First-principles data

We ran WC on Ba3CaZn2N2Sb2 (space group Pm) and found that its hole mass (harmonic mean over directions) is 0.197 m_e and its energy of mixing from Ca2ZnNSb and Ba2ZnNSb in the P21/m structure is 16.91 meV/atom. We ran LDA on a (10-10)-oriented surface of NbTi2C3 (space group P-3m1) (10.7 Å film) (remark: doubtful: it includes the strain energy of another functional's geometry) and found that its surface energy is 4.0 J/m².